WC gives Ti4NbVSi4 (P4/m) a formation energy per atom of -0.78 eV atom⁻¹.
BEEF-vdW predicts that MgCu2SiSe4 (I-42m) has a formation energy per atom of -0.53 eV atom⁻¹.
PET-OMAD-S (machine-learned potential) predicts that Sc3Sb2S (Immm) has a formation energy per atom of -1.30 eV atom⁻¹.
SCAN predicts that Cr2Ga (I4/mmm) (remark: doubtful: it includes the strain energy of another functional's geometry) has a formation energy per atom of -0.08 eV atom⁻¹.
DFT (LDA) gives Ca2LaNbO6 (I4/m) (remark: doubtful: it includes the strain energy of another functional's geometry) a formation energy per atom of -3.24 eV atom⁻¹.
DFT (LDA) predicts that AgZr3 (P-6m2) has a formation energy per atom of 0.03 eV atom⁻¹.
DFT-PBEsol predicts that Ba2AgO2I (R-3m) has a formation energy per atom of -1.96 eV atom⁻¹.
MACE-MPA-0 (machine-learned potential) gives CaPt2Ge2 (I4/mmm) a formation energy per atom of -0.73 eV atom⁻¹.
DFT-HSE06 gives Ba2RuZnN (P4/mmm) a formation energy per atom of -0.26 eV atom⁻¹.
SevenNet-l3i5 (machine-learned potential) predicts that LiScSnPbO6 (R3) has a formation energy per atom of -1.91 eV atom⁻¹.
DFT (LDA) gives Li4Ge4AsP3 (R3m) (remark: doubtful: it includes the strain energy of another functional's geometry) a formation energy per atom of -0.32 eV atom⁻¹.
MACE-MPA-0 (machine-learned potential) predicts that TaNiSi (F-43m) has a formation energy per atom of -0.36 eV atom⁻¹.
Experiment gives MgSiO3 (enstatite, Pbca) a formation enthalpy of -1548.9 kJ/mol (298 K). SevenNet-0+D3(BJ) (machine-learned potential) gives MgSiO3 (P21/m) a formation energy per atom of -2.86 eV atom⁻¹.
DFT-PBEsol predicts that Y6NiPdAg4 (C2/m) has a formation energy per atom of -0.42 eV atom⁻¹.
DFT-r2SCAN predicts that Zr3Pd4BiAs3 (I222) has a formation energy per atom of -0.75 eV atom⁻¹.
DFT-PBEsol gives NaRbKSb (F-43m) a formation energy per atom of -0.27 eV atom⁻¹.